SevenNet-0+D3(BJ) (machine-learned potential) gives Sc2S3 (C2/m) (ε_[010] = +1%, uniaxial) an energy relative to the unstrained cell of 0.600 meV/atom and a uniaxial stress, positive in tension of 0.940 GPa.